orthorhombic beryllium silicon nitride [Pna21, no. 33] | r²SCAN+D3(BJ)-ATM | mean electronic relative permittivity: 4.271 | long-wavelength refractive index (mean over directions): 2.067
In2O6TiZn [R3, no. 146] | r2SCAN | mean electronic relative permittivity: 4.830 | long-wavelength refractive index (mean over directions): 2.198 | birefringence (extraordinary less ordinary index): -0.114
Rb2AuAgTe2 [C2/m], on the lattice of Rb2AuAgSe2 | PBEsol | mean electronic relative permittivity: 6.074 | long-wavelength refractive index (mean over directions): 2.465
InN6Sc3Y2 [P3m1, no. 156] | PBEsol (remark: doubtful) | mean electronic relative permittivity: 11.09 | mean lattice thermal conductivity at 300 K: 8.837 W/(m K) | lattice thermal conductivity across the c axis at 300 K: 10.06 W/(m K) | lattice thermal conductivity along the c axis at 300 K: 6.383 W/(m K) | mean lattice thermal conductivity at 300 K with a single isotope of each element: 8.841 W/(m K) | long-wavelength refractive index (mean over directions): 3.330
calcium thiosilicate (Ca2SiS4) [Ama2, no. 40] | PBEsol | mean electronic relative permittivity: 5.346 | long-wavelength refractive index (mean over directions): 2.312
copper gallium selenide (CuGaSe2) [I-42m, no. 121] | PBEsol | mean electronic relative permittivity: 8.247 | long-wavelength refractive index (mean over directions): 2.872; vs experiment: CuGaSe2 (I-42d): electronic permittivity = 7.3 (298 K, from refractive index squared), refractive index = 2.97 (single crystal, at 810 nm, at 1.53 eV)
HfTiO6 [Pm] | AK13 | mean electronic relative permittivity: 4.180 | long-wavelength refractive index (mean over directions): 2.044
AsBeK [P-6m2, no. 187] | PBEsol (remark: doubtful) | mean electronic relative permittivity: 6.969 | mean lattice thermal conductivity at 300 K: 12.15 W/(m K) | lattice thermal conductivity across the c axis at 300 K: 16.43 W/(m K) | lattice thermal conductivity along the c axis at 300 K: 3.593 W/(m K) | mean lattice thermal conductivity at 300 K with a single isotope of each element: 12.39 W/(m K) | long-wavelength refractive index (mean over directions): 2.640
Cd5STe4 [Imm2, no. 44] | r2SCAN (remark: doubtful) | mean electronic relative permittivity: 7.256 | long-wavelength refractive index (mean over directions): 2.694
S8SiSn3 [P-4, no. 81] | PBEsol | mean electronic relative permittivity: 5.901 | mean lattice thermal conductivity at 300 K: 1.380 W/(m K) | lattice thermal conductivity across the c axis at 300 K: 1.321 W/(m K) | lattice thermal conductivity along the c axis at 300 K: 1.499 W/(m K) | mean lattice thermal conductivity at 300 K with a single isotope of each element: 1.390 W/(m K) | long-wavelength refractive index (mean over directions): 2.429
zinc fluorozirconate (ZnZrF6) [R-3, no. 148], +0.8% strain applied along the [0001] axis | HLE16 | mean electronic relative permittivity: 1.925 | long-wavelength refractive index (mean over directions): 1.387 | birefringence (extraordinary less ordinary index): 0.003
Zn3Ga2Se6 [R3], +1% uniaxial strain along [0001] | PBEsol (remark: doubtful) | mean electronic relative permittivity: 7.599 | long-wavelength refractive index (mean over directions): 2.757